DFT results

a-SiO₂ with a surface OH coverage of 4.1 per nm², reaction O-H* + MoCl5 → O-MoCl4* + HCl, 1.45 nm² supercell, gas pressure 10 Pa; transition-state theory on rev-vdW-DF2//r2SCAN+rVV10 (remark: not checked against measurements; one patch of a glass that a learned potential made; the slab has a lower form); Arrhenius activation energy for product desorption into the gas phase at 250 °C: 0.23 eV; log10 k_des (k_des in s⁻¹) for the gaseous product at 250 °C: 12.4
the aqueous cleavage of the Ti-O bond of Ti(OH)2F-OTi(OH)3 (a cluster model of TiO2) by H3PO4, 3 further explicit waters, etchant at 1 mol/L, a path on which the metal first binds the new group; ωB97M-V/C-PCM//B3LYP-D4 (remark: this method missed its lab check; includes the metal's uptake of water; the metal may hold too few waters; forms with a further bridge, which can be much lower, were left out); relative Gibbs energy of the pre-reactive complex (25 °C, separated reactants as zero): 11.4 kJ mol⁻¹; Gibbs free energy change at 25 °C from the separated reactants to transition state 1 (Ti-O bond-forming step): 0.3 kJ mol⁻¹; free-energy difference at 25 °C (first intermediate, with the bond intact and a non-water entering group attached to the metal, minus separated reactants): -28.6 kJ mol⁻¹; Gibbs energy ΔG of transition state 2 (transfer of hydrogen) relative to the infinitely separated reactants at 25 °C: 4.6 kJ mol⁻¹; Gibbs energy of the 2nd intermediate with respect to the infinitely separated reactants at 25 °C (bond retained, new group other than water coordinated to the metal): -13.3 kJ mol⁻¹; G(product complex) − G(separated reactants) at 25 °C: 11.7 kJ mol⁻¹
reaction Ru(cod)* → Ru(cyclo[CCH2CH2CHCHCH2CH2CH])* + H* on Ru(0001), cod: 1,5-cyclooctadiene; harmonic transition-state theory on rev-vdW-DF2 (remark: this method missed its lab check on barriers); base-10 logarithm of the forward reaction rate constant in s⁻¹ at 200 °C: 11.7; base-10 logarithm of the forward reaction rate constant in s⁻¹ at 300 °C: 11.9; base-10 logarithm of the forward reaction rate constant in s⁻¹ at 400 °C: 12.0; common logarithm of the rate constant of the back reaction in s⁻¹ per site, at 300 °C and unit coverages: 7.0
amorphous In-Ga-Zn oxide (In:Ga:Zn = 2:1:1), Ga atom (bonded to 4 O; 2.53 Å from the defect) at interstitial H (charge -1; as a hydroxyl; nearest metals Ga at 2.5 Å, Ga at 2.6 Å, In at 2.8 Å, Ga at 3.1 Å and Ga at 3.1 Å); HSE06 on r2SCAN geometries (remark: such values missed their lab check; a learned potential made the glass; it may ionize in a larger cell; metals trap two of the electrons, and in HSE06 such forms are almost never as stable as charge +1; includes a lasting rearrangement of the glass); ⁷¹Ga quadrupolar coupling constant C_Q: 26.5 MHz
initially bare diamond(100), with symmetric dimers (2×1), after adsorbing 7.9 H per nm², removal of one surface atom as CH2(g), 1.01 nm² cell; RPBE//r2SCAN+rVV10 (remark: not checked against measurements; an upper bound; r2SCAN+rVV10's magnetism here may be an artefact); E_removal (easiest site found, any ligands from the surface): 9.52 eV
gas-phase reaction Se(OEt)2 + H2O → Se(OH)(OEt) + EtOH; transition-state theory on ωB97M(2)//PBE0-D3(BJ) (remark: not checked against measurements; the barrier from the reactants' complex may be much higher); log10 of the rate per molecule in s⁻¹ at a co-reactant partial pressure of 100 Pa and 200 °C: -11.8; log10 of the rate per molecule in s⁻¹ at a co-reactant partial pressure of 100 Pa and 300 °C: -9.3; log10 of the rate per molecule in s⁻¹ at a co-reactant partial pressure of 100 Pa and 400 °C: -7.6
silicon (Fd3̄m), primary Si recoil, PKA coordinated by 4 Si, 144-atom supercell, 0 K, recoil direction [0.78 0.26 1], 25° from the direction to a bonded neighbor, impact parameter 0.9 Å with the Si atom 3.7 Å ahead, single trajectory, PKA energy 20.6 eV; r2SCAN molecular dynamics; kinetic energy of the primary knock-on atom at 3.82 fs: 18.83 eV; kinetic energy of the primary knock-on atom at 4.81 fs: 17.66 eV; kinetic energy of the primary knock-on atom at 8.03 fs: 12.15 eV; kinetic energy of the primary knock-on atom at 12.1 fs: 7.27 eV; kinetic energy of the primary knock-on atom at 16.85 fs: 6.71 eV; kinetic energy of the primary knock-on atom at 24.37 fs: 5.53 eV
Rh₃YB₂ (P6/mmm), crystal structure from r2SCAN; DFT-PBEsol; ballistic conductance per unit area across the (0001) plane: 0.974 ×10¹⁵ S/m²; ballistic conductance per unit area across the (101̄0) plane: 0.333 ×10¹⁵ S/m²; ballistic conductance per unit area across the (112̄0) plane: 0.336 ×10¹⁵ S/m²; ballistic conductance per unit area across the (101̄1) plane: 0.833 ×10¹⁵ S/m²